Simulation summary

formula & case & theory & remark & C_Q(²H) [MHz] & η (EFG) \\
\hline
InGaZnO4 in a low-density amorphous state at 4.75 g/cm³ & H atom (of a hydroxyl; nearest O at 0.962 and 3.14 Å; its O has Ga at 1.98 Å (which has 4 O), In at 2.32 Å (5 O)) at interstitial H (charge -1; as a hydroxyl; nearest metals Ga at 2.6 Å, In at 2.9 Å, In at 3.0 Å, Ga at 3.8 Å and Zn at 3.8 Å) & HSE06 on r²SCAN geometries & such values missed their lab check, which had only other elements; a learned potential made the glass; metals trap two of the electrons, and in HSE06 such forms are almost never as stable as charge +1 & 0.321 & 0.02 \\